DFT results

Task: estimate the r2SCAN+rVV10 result for monoclinic AuBr4Pu [No. 15].
Answer: absolute value of the spin moment μ_S at the Pu site (SOC included) 4.64 μB

Q: What does r²SCAN give for tetragonal In6LaPt4 [No. 121]?
A: The unscreened Drude plasma frequency ħω_p is 2.74 eV, the lowest of the three principal unscreened plasma energies is 2.19 eV, the energy of the lowest plasmon mode is 11.90 eV, the solar absorptance of an opaque sample is 48 %, the VLT (10 nm film) is 15 % and the width of the photon-energy range with hyperbolic dispersion is 0.03 eV.